Calculated properties

When Cu2ZnCl4 (P-42m) is calculated with DFT-LDA, the second-order elastic constant C33 is 43.82 GPa, the second-order elastic constant C44 is 18.77 GPa, the maximum zone-centre phonon frequency ω_max of the modelled cell is 299.2 cm-1, the Poisson's ratio νH in the Hill approximation is 0.366, the aggregate compressional wave velocity VP is 3.566 km s⁻¹ and the polycrystalline shear wave velocity is 1.640 km s⁻¹.
When tetragonal yttrium rhodium platinum boride YRh₂PtB (#123) is calculated with rev-vdW-DF2, the second-order elastic constant C33 is 370.2 GPa, the second-order elastic constant C44 is 56.31 GPa, the Poisson's ratio νH in the Hill approximation is 0.318, the aggregate compressional wave velocity VP is 5.207 km s⁻¹, the polycrystalline shear wave velocity is 2.691 km s⁻¹ and the Debye temperature ΘD from the average sound velocity is 364.1 K.
When tetragonal scandium gallium aluminum nitride Sc₃GaAlN₅ (#107) is calculated with DFT (PBEsol), the second-order elastic constant C33 is 379.0 GPa, the second-order elastic constant C44 is 170.2 GPa, the Poisson's ratio νH in the Hill approximation is 0.207, the aggregate compressional wave velocity VP is 9.366 km s⁻¹, the polycrystalline shear wave velocity is 5.695 km s⁻¹ and the Debye temperature ΘD from the average sound velocity is 858.8 K.
When LaZnAs (P63/mmc) is calculated with HISS, the second-order elastic constant C33 is 108.4 GPa, the second-order elastic constant C44 is 67.21 GPa, the Poisson's ratio νH in the Hill approximation is 0.225, the aggregate compressional wave velocity VP is 4.641 km s⁻¹, the polycrystalline shear wave velocity is 2.764 km s⁻¹ and the Debye temperature ΘD from the average sound velocity is 323.3 K.